DFT results

compound	space group	system	method	result
Ba₂SrCl₆	Immm	-	hybrid DFT (HSE06)	calculated band-gap energy 6.70 eV
PbCO₂Cl	C2/m	B-on-C substitution, sublattice concentration 1/8	DFT (r2SCAN)	ΔE_sub -0.68 eV